DFT results

1. diamond-cubic Ge (Fd-3m), Hf on Ge's site, neutral, Hf relaxed off the site, like an interstitial beside a vacancy: GGA-PBEsol (remark: rough, as its electronic state depends on the k-points; the host's gap nearly or wholly closes in this functional; rough, as an atom is too loosely held to be harmonic; sensitive to a small gap between the defect's levels) on-site force constant of Hf (softest direction) 10.3 eV/Å², on-site force constant of Hf (intermediate direction) 12.4 eV/Å², on-site force constant of Hf (stiffest direction) 13.2 eV/Å²
2. rutile stannic oxide, substitutional Hf on the Sn site, zero net charge: r²SCAN on-site force constant of Hf (softest direction) 16.9 eV/Å², on-site force constant of Hf (intermediate direction) 22.3 eV/Å², on-site force constant of Hf (stiffest direction) 28.8 eV/Å²
3. diamond cubic Si (Fd-3m), Hf on Si's site, neutral, Hf relaxed off the site: r²SCAN on-site force constant of Hf (softest direction) 4.5 eV/Å², on-site force constant of Hf (intermediate direction) 17.5 eV/Å², on-site force constant of Hf (stiffest direction) 17.5 eV/Å²
4. ZnInGaO4 (R3m), Hf on In's site, ordered model, charge +1: r²SCAN on-site force constant of Hf (softest direction) 11.8 eV/Å², on-site force constant of Hf (intermediate direction) 22.6 eV/Å², on-site force constant of Hf (stiffest direction) 22.6 eV/Å²